First-principles data

Within LDA, the point defect Bi$_\text{Zr}$ in ZrS$_3$ (zirconium trisulfide) (space group P2$_1$/m) (1 of 8 replaced) (remark: doubtful: the moment doesn't fit the electron count, so bands are partly filled on this k-mesh) is found to have a total spin magnetic moment of the cell of 0.898 μB and a maximum local spin moment of 0.100 μB.
Within GGA-PBEsol, the neutral point defect V$_\text{Cs}$ (site 1 of 2) in ThBaCs$_2$S$_4$ (space group P2/m) (32 atoms/cell) (remark: doubtful) is found to have a total spin magnetic moment of the cell of 0.452 μB and a maximum local spin moment of 0.041 μB.